Formula & Symmetry & Case & Functional & Result \\
\hline
MnHfO2Br2 & Pmm2 & +3.6% uniaxial strain along [010], other dimensions held & rev-vdW-DF2 & mean nearest-neighbor separation 2.280 angstrom; shortest bond length from Mn to its first coordination sphere 2.216 angstrom; largest Mn–ligand distance in the first coordination shell 2.518 angstrom \\
ordered W0.75Mo0.25O3 & P4/mmm, No. 123 & +2.25% shear strain between [100] and [001] & r2SCAN & mean nearest-neighbor separation 1.901 angstrom; shortest bond length from W to its first coordination sphere 1.902 angstrom; largest W–ligand distance in the first coordination shell 1.907 angstrom \\
β-bismuth monoiodide & - & +2.25% uniaxial strain along [100], other dimensions held & PBE+D3(BJ) & mean nearest-neighbor separation 3.095 angstrom; shortest bond length from I to its first coordination sphere 3.118 angstrom; largest I–ligand distance in the first coordination shell 3.136 angstrom \\
PtPdSi2 & Pmmm, No. 47 & on the lattice of PtPdNi2 & PBE & mean nearest-neighbor separation 2.632 angstrom; mean Si-site bond distance (CN = 12) 2.663 angstrom \\
cesium aluminate & Fd-3m, No. 227 & +2% biaxial strain in the (001) plane, other dimensions held & PBEsol & mean nearest-neighbor separation 2.181 angstrom; shortest bond length from Al to its first coordination sphere 1.782 angstrom; largest Al–ligand distance in the first coordination shell 1.782 angstrom \\
TaMoSe4 & - & nanosheet, -1.2% biaxial strain in its plane & PBEsol & mean nearest-neighbor separation 2.539 angstrom; out-of-plane distance between the outermost atoms 3.374 angstrom; shortest bond length from Ta to its first coordination sphere 2.555 angstrom; largest Ta–ligand distance in the first coordination shell 2.560 angstrom \\
PbGe3Si2N8 & Pm, No. 6 & -3.6% uniaxial strain along [010], other dimensions held & PBE & mean nearest-neighbor separation 1.804 angstrom; shortest bond length from Pb to its first coordination sphere 2.087 angstrom; largest Pb–ligand distance in the first coordination shell 2.167 angstrom \\